DFT results

hydroxylated monoclinic HfO2(001), with 7.6 bridging OH per nm², surface Hf atom (bonded to 6 O, and to O of the adsorbate; 1.1 Å below the adsorbate-free surface's top heavy atom) beside the adsorbed product of the step O-H* + MoO2Cl2 → O-MoO2Cl* + HCl, coverage 0.95 per nm² by PBEsol ΔSCF on r²SCAN+rVV10 geometries (remark: its lab check passed, but had no case like this; the product may have lower forms; less sure for a transition metal in a compound) → core-level Hf 4f7/2 binding-energy shift (relative to the substrate's own line) -0.13 eV